DFT results

amorphous 40Ta<sub>2</sub>O<sub>5</sub>-26.7SiO<sub>2</sub>-25.2HfO<sub>2</sub>-8.1Al<sub>2</sub>O<sub>3</sub> (mol%)
functional: r²SCAN+rVV10
remark: a learned potential made the glass; this method failed its lab check; its conductivities tend to be low
Allen-Feldman thermal conductivity (600 K): 0.769 W/(m K)

a-Hf<sub>0.85</sub>Si<sub>0.15</sub>O<sub>0.8</sub>N<sub>0.8</sub>
functional: r²SCAN+rVV10
remark: a learned potential made the glass; this method failed its lab check; its conductivities tend to be low
Allen-Feldman thermal conductivity (100 K): 0.381 W/(m K)
Allen-Feldman thermal conductivity (150 K): 0.515 W/(m K)
Allen-Feldman thermal conductivity (200 K): 0.621 W/(m K)
Allen-Feldman thermal conductivity (250 K): 0.701 W/(m K)
Allen-Feldman thermal conductivity (400 K): 0.837 W/(m K)
Allen-Feldman thermal conductivity (500 K): 0.881 W/(m K)

amorphous 74SnO<sub>2</sub>-26ZnO (mol%)
functional: r²SCAN+rVV10
remark: a learned potential made the glass; this method failed its lab check; its conductivities tend to be low
Allen-Feldman thermal conductivity (100 K): 0.452 W/(m K)
Allen-Feldman thermal conductivity (150 K): 0.602 W/(m K)
Allen-Feldman thermal conductivity (200 K): 0.705 W/(m K)
Allen-Feldman thermal conductivity (250 K): 0.777 W/(m K)
Allen-Feldman thermal conductivity (400 K): 0.888 W/(m K)
Allen-Feldman thermal conductivity (500 K): 0.922 W/(m K)

amorphous 68SiO<sub>2</sub>-32MgO (mol%)
functional: r²SCAN+rVV10
remark: a learned potential made the glass; this method failed its lab check; its conductivities tend to be low
Allen-Feldman thermal conductivity (100 K): 0.494 W/(m K)
Allen-Feldman thermal conductivity (150 K): 0.700 W/(m K)
Allen-Feldman thermal conductivity (200 K): 0.842 W/(m K)
Allen-Feldman thermal conductivity (250 K): 0.942 W/(m K)
Allen-Feldman thermal conductivity (400 K): 1.11 W/(m K)
Allen-Feldman thermal conductivity (500 K): 1.17 W/(m K)

amorphous 41.6HfO<sub>2</sub>-19.5La<sub>2</sub>O<sub>3</sub>-28.6SiO<sub>2</sub>-10.4Al<sub>2</sub>O<sub>3</sub> (mol%)
functional: r²SCAN+rVV10
remark: a learned potential made the glass; this method failed its lab check; its conductivities tend to be low
Allen-Feldman thermal conductivity (600 K): 0.793 W/(m K)

a-Sb<sub>26</sub>Ge<sub>20</sub>S<sub>49</sub>Se<sub>5</sub>
functional: r²SCAN+rVV10
remark: a learned potential made the glass; this method failed its lab check; its conductivities tend to be low
Allen-Feldman thermal conductivity (600 K): 0.181 W/(m K)

amorphous 33.3Al<sub>2</sub>O<sub>3</sub>-53.3MgO-13.3SiO<sub>2</sub> (mol%)
functional: r²SCAN+rVV10
remark: a learned potential made the glass; this method failed its lab check; its conductivities tend to be low
Allen-Feldman thermal conductivity (100 K): 0.591 W/(m K)
Allen-Feldman thermal conductivity (150 K): 0.905 W/(m K)
Allen-Feldman thermal conductivity (200 K): 1.13 W/(m K)
Allen-Feldman thermal conductivity (250 K): 1.29 W/(m K)
Allen-Feldman thermal conductivity (400 K): 1.55 W/(m K)
Allen-Feldman thermal conductivity (500 K): 1.63 W/(m K)

amorphous 41.7La<sub>2</sub>O<sub>3</sub>-33.3HfO<sub>2</sub>-13.3Y<sub>2</sub>O<sub>3</sub>-11.7Ta<sub>2</sub>O<sub>5</sub> (mol%)
functional: r²SCAN+rVV10
remark: a learned potential made the glass; this method failed its lab check; its conductivities tend to be low
Allen-Feldman thermal conductivity (100 K): 0.414 W/(m K)
Allen-Feldman thermal conductivity (150 K): 0.547 W/(m K)
Allen-Feldman thermal conductivity (200 K): 0.640 W/(m K)
Allen-Feldman thermal conductivity (250 K): 0.703 W/(m K)
Allen-Feldman thermal conductivity (400 K): 0.798 W/(m K)
Allen-Feldman thermal conductivity (500 K): 0.826 W/(m K)

amorphous 84.5ZnO-7In<sub>2</sub>O<sub>3</sub>-8.6SnO<sub>2</sub> (mol%)
functional: r²SCAN+rVV10
remark: a learned potential made the glass; this method failed its lab check; its conductivities tend to be low
Allen-Feldman thermal conductivity (600 K): 0.892 W/(m K)

a-Al<sub>0.68</sub>Mg<sub>0.32</sub>O<sub>1.025</sub>N<sub>0.21</sub>
functional: r²SCAN+rVV10
remark: a learned potential made the glass; this method failed its lab check; its conductivities tend to be low
Allen-Feldman thermal conductivity (100 K): 0.590 W/(m K)
Allen-Feldman thermal conductivity (150 K): 0.925 W/(m K)
Allen-Feldman thermal conductivity (200 K): 1.17 W/(m K)
Allen-Feldman thermal conductivity (250 K): 1.34 W/(m K)
Allen-Feldman thermal conductivity (400 K): 1.63 W/(m K)
Allen-Feldman thermal conductivity (500 K): 1.72 W/(m K)

amorphous 75TiO<sub>2</sub>-13.1Ta<sub>2</sub>O<sub>5</sub>-11.9Nb<sub>2</sub>O<sub>5</sub> (mol%)
functional: r²SCAN+rVV10
remark: a learned potential made the glass; this method failed its lab check; its conductivities tend to be low
Allen-Feldman thermal conductivity (600 K): 1.16 W/(m K)

amorphous 45.6SnO<sub>2</sub>-43.3ZnO-11.1Ga<sub>2</sub>O<sub>3</sub> (mol%)
functional: r²SCAN+rVV10
remark: a learned potential made the glass; this method failed its lab check; its conductivities tend to be low
Allen-Feldman thermal conductivity (100 K): 0.451 W/(m K)
Allen-Feldman thermal conductivity (150 K): 0.595 W/(m K)
Allen-Feldman thermal conductivity (200 K): 0.693 W/(m K)
Allen-Feldman thermal conductivity (250 K): 0.762 W/(m K)
Allen-Feldman thermal conductivity (400 K): 0.868 W/(m K)
Allen-Feldman thermal conductivity (500 K): 0.901 W/(m K)

a-Si<sub>0.86</sub>Mg<sub>0.14</sub>O<sub>1.24</sub>N<sub>0.413</sub>
functional: r²SCAN+rVV10
remark: a learned potential made the glass; this method failed its lab check; its conductivities tend to be low
Allen-Feldman thermal conductivity (100 K): 0.465 W/(m K)
Allen-Feldman thermal conductivity (150 K): 0.688 W/(m K)
Allen-Feldman thermal conductivity (200 K): 0.848 W/(m K)
Allen-Feldman thermal conductivity (250 K): 0.965 W/(m K)
Allen-Feldman thermal conductivity (400 K): 1.17 W/(m K)
Allen-Feldman thermal conductivity (500 K): 1.25 W/(m K)

amorphous 61Bi<sub>2</sub>O<sub>3</sub>-32Al<sub>2</sub>O<sub>3</sub>-7Ta<sub>2</sub>O<sub>5</sub> (mol%)
functional: r²SCAN+rVV10
remark: a learned potential made the glass; this method failed its lab check; its conductivities tend to be low
Allen-Feldman thermal conductivity (100 K): 0.290 W/(m K)
Allen-Feldman thermal conductivity (150 K): 0.390 W/(m K)
Allen-Feldman thermal conductivity (200 K): 0.463 W/(m K)
Allen-Feldman thermal conductivity (250 K): 0.514 W/(m K)
Allen-Feldman thermal conductivity (400 K): 0.596 W/(m K)
Allen-Feldman thermal conductivity (500 K): 0.621 W/(m K)

amorphous La49Hf23Zr16Sc12 oxide
functional: r²SCAN+rVV10
remark: a learned potential made the glass; this method failed its lab check; its conductivities tend to be low
Allen-Feldman thermal conductivity (600 K): 0.866 W/(m K)

amorphous 52.2Ta<sub>2</sub>O<sub>5</sub>-20.4Sc<sub>2</sub>O<sub>3</sub>-23TiO<sub>2</sub>-4.4La<sub>2</sub>O<sub>3</sub> (mol%)
functional: r²SCAN+rVV10
remark: a learned potential made the glass; this method failed its lab check; its conductivities tend to be low
Allen-Feldman thermal conductivity (600 K): 0.928 W/(m K)

a-Sb<sub>33</sub>Ge<sub>30</sub>S<sub>37</sub>
functional: r²SCAN+rVV10
remark: a learned potential made the glass; this method failed its lab check; its conductivities tend to be low
Allen-Feldman thermal conductivity (600 K): 0.183 W/(m K)

amorphous 93HfO<sub>2</sub>-7Ta<sub>2</sub>O<sub>5</sub> (mol%)
functional: r²SCAN+rVV10
remark: a learned potential made the glass; this method failed its lab check; its conductivities tend to be low
Allen-Feldman thermal conductivity (100 K): 0.402 W/(m K)
Allen-Feldman thermal conductivity (150 K): 0.555 W/(m K)
Allen-Feldman thermal conductivity (200 K): 0.674 W/(m K)
Allen-Feldman thermal conductivity (250 K): 0.762 W/(m K)
Allen-Feldman thermal conductivity (400 K): 0.907 W/(m K)
Allen-Feldman thermal conductivity (500 K): 0.953 W/(m K)

amorphous Si76Al24 oxide
functional: r²SCAN+rVV10
remark: a learned potential made the glass; the cells have voids; this method failed its lab check; its conductivities tend to be low
Allen-Feldman thermal conductivity (100 K): 0.439 W/(m K)
Allen-Feldman thermal conductivity (150 K): 0.615 W/(m K)
Allen-Feldman thermal conductivity (200 K): 0.740 W/(m K)
Allen-Feldman thermal conductivity (250 K): 0.832 W/(m K)
Allen-Feldman thermal conductivity (400 K): 0.997 W/(m K)
Allen-Feldman thermal conductivity (500 K): 1.06 W/(m K)

a-Sb<sub>34</sub>As<sub>22</sub>Se<sub>44</sub>
functional: r²SCAN+rVV10
remark: a learned potential made the glass; this method failed its lab check; its conductivities tend to be low
Allen-Feldman thermal conductivity (600 K): 0.162 W/(m K)

amorphous Hf oxynitride with 46% N
functional: r²SCAN+rVV10
remark: a learned potential made the glass; this method failed its lab check; its conductivities tend to be low
Allen-Feldman thermal conductivity (100 K): 0.396 W/(m K)
Allen-Feldman thermal conductivity (150 K): 0.530 W/(m K)
Allen-Feldman thermal conductivity (200 K): 0.636 W/(m K)
Allen-Feldman thermal conductivity (250 K): 0.715 W/(m K)
Allen-Feldman thermal conductivity (400 K): 0.846 W/(m K)
Allen-Feldman thermal conductivity (500 K): 0.888 W/(m K)

a-Ge<sub>7</sub>Se<sub>62</sub>Te<sub>31</sub>
functional: r²SCAN+rVV10
remark: a learned potential made the glass; this method failed its lab check; its conductivities tend to be low
Allen-Feldman thermal conductivity (600 K): 0.135 W/(m K)

amorphous 23.5La<sub>2</sub>O<sub>3</sub>-40.7TiO<sub>2</sub>-35.8ZrO<sub>2</sub> (mol%)
functional: r²SCAN+rVV10
remark: a learned potential made the glass; this method failed its lab check; its conductivities tend to be low
Allen-Feldman thermal conductivity (100 K): 0.416 W/(m K)
Allen-Feldman thermal conductivity (150 K): 0.579 W/(m K)
Allen-Feldman thermal conductivity (200 K): 0.698 W/(m K)
Allen-Feldman thermal conductivity (250 K): 0.782 W/(m K)
Allen-Feldman thermal conductivity (400 K): 0.915 W/(m K)
Allen-Feldman thermal conductivity (500 K): 0.955 W/(m K)

amorphous Hf48Sr22La20Ba10 oxide
functional: r²SCAN+rVV10
remark: a learned potential made the glass; this method failed its lab check; its conductivities tend to be low
Allen-Feldman thermal conductivity (600 K): 0.751 W/(m K)